DFT results

crystal, symmetry, system, theory, remark, thermopower at 600 K for a doping level of 1e+18 cm⁻³ [uV/K], thermopower at 600 K for a doping level of 1e+19 cm⁻³ [uV/K], thermopower at 600 K for a doping level of 1e+20 cm⁻³ [uV/K], thermopower at 600 K for a doping level of 1e+21 cm⁻³ [uV/K]
Ba₂AuAs, Fm3̄m, electrons, r2SCAN + spin-orbit coupling, "The undoped crystal's own electrons and holes change the coefficient by 10 μV/K or more up to 10¹⁹ per cm³ at 900 K, and the second set's often at heavier doping and lower temperature too. Those values hang on the gap, and on giving electrons and holes the same relaxation time. r2SCAN usually makes a gap too narrow. HSE06 gives these bands a gap of 0.86 eV", -556, -363, -178, -59